DFT results

La2Cu3As3 in P6322
functional: HSE
computed E_gap: 0.12 eV